Computed values

Task: estimate the hybrid DFT (HSE06) result for B on Si's site near the interface of SiO2 on the polar faces of 4H-SiC (1.5 Å into the amorphous SiO2 from interface 2, the C face, (000-1), of 4H-SiC against SiO2, at a site bonded to 1 C + 3 O) (remark: one site in one model; this method missed its lab check).
Answer: thermodynamic transition level ε(+1/0) relative to the 4H-SiC valence band maximum 0.27 eV, +1/0 transition level below the CBM of 4H-SiC 2.87 eV, (+1/0) charge transition level above the VBM of amorphous SiO2 2.55 eV, energy from the +1/0 transition level up to the amorphous SiO2 CBM 4.92 eV, thermodynamic transition level ε(0/-1) relative to the 4H-SiC valence band maximum 1.12 eV and 0/-1 transition level below the CBM of 4H-SiC 2.01 eV